Calculated properties

HSE predicts that the S_Sb defect in zinc blende AlSb (remark: this method missed its lab check) has an upper limit of the stable charge-state range of 1 e and a lowest stable charge state of 0.00 e.
GGA-PBEsol gives polar orthorhombic (Pca21) Hf0.75Zr0.25O2 with La on 12.5% of the cation sites and compensating vacancies on 3.12% of the O sites (stress-free, one quasi-random Hf21Zr7La4O62 cell) a tr(ε^S)/3 (static, relative) of 26.7, a static dielectric constant along the long a axis at fixed strain of 23.5, a static relative permittivity εr along the b axis at constant strain of 26.3 and a static k value along the polar c axis at fixed strain of 30.3.
rev-vdW-DF2 predicts that MoO₂Cl₂ adsorbed on the clean Al(111) surface (coverage 0.91 per nm², intact) (remark: the same calculation in r2SCAN+rVV10 missed its lab check; partly dissociated, with a bond stretched by over 18%; at best metastable, as a reacted form is lower in r2SCAN+rVV10) has an electronic adsorption energy ΔE_ads, exothermic negative of -2.39 eV.
PBEsol Born charges gives the cell's unreacted Ge-H bonds (1, held in place) around the step SiH3* → SiH* + H2(g) (at two bonded surface atoms (Ge-SiH3 and Ge-H)) on Si(110) surface with all other sites capped by H (1.3 nm² cell) (remark: not checked against measurements; the product may have lower forms; rough, from few k-points) a summed IR stretch intensity (after the step, E ⊥ surface) of 11 km/mol.